Computed values

With PBE+D3(BJ), we obtain for a 2D slab of bismuth selenide (Bi2Se3) a conduction band minimum below the vacuum level of 5.00 eV.
Calculations on the α-magnesium hydride(100) surface (film 9.0 angstroms in thickness) with PBE yield a γ_surf of 0.55 J/m2.
With LDA, we obtain for a (001) film of HfO2 (about 8 Å thick, with Si for the outermost Hf) a VBM depth below vacuum of 7.37 eV.
With LDA, we obtain for the TiSnS4(110) surface in Imma, no. 74 (film 7.5 angstroms in thickness) a calculated minimum direct energy gap of 0.535 eV.
Calculations on a V_{Ta}× center in TaCoW2 in F-43m, no. 216 (supercell size: 32 atoms, reference: pure elements) with r2SCAN (remark: not the ground state) yield a ΔE_f of 3.66 eV.
With PBE, we obtain for the WMo2Si6(001) surface in C222, no. 21 (film 13.2 angstroms in thickness) (remark: doubtful: it includes the strain energy of another functional's geometry) a γ_surf of 1.94 J/m2.
Calculations on the (100) surface of YCu2 in Imma (8.5 Å film) with MACE-MPA-0 (machine-learned potential) yield a γ_surf of 1.15 J/m2.
Calculations on the (101) surface of Bi2O2Te in I4/mmm (3.8 Å film) with PBEsol+D3(BJ) (remark: doubtful: it includes the strain energy of another functional's geometry) yield a γ_surf of 0.96 J/m2.
Calculations on the (11-20) surface of Ga2Al2SbAs3 in R3m (4.1 Å film) with PET-OMat-S (machine-learned potential) yield a γ_surf of 0.46 J/m2.
Calculations on an Al_{Zn} center (site 2 of 2) in CdZn2Se3 in P3m1, no. 156 (with 25% aluminum) with PBE yield a calculated widest DOS gap near the Fermi level E_F of 0.325 eV and a calculated occupied-unoccupied gap of 0.000 eV.
Calculations on a sheet of Ge4TeSe3 with PBE yield a mean nearest-neighbour distance of 2.576 angstrom, a thickness d from the bottommost to the topmost atom of 3.141 angstrom, a lattice constant a of 8.612 angstrom, a length of lattice vector b of 9.154 angstrom, a mean interatomic distance between tellurium and its 3 nearest neighbouring atoms of 2.823 angstrom and a mean interatomic distance between selenium and its 3 nearest neighbouring atoms of 2.623 angstrom.
Calculations on a Sb_{Bi}× center in a sheet of BiSbSeTe2 (supercell size: 35 atoms, reference: pure elements) with PET-MAD-S 1.6 (machine-learned potential) yield a ΔE_f of 0.31 eV.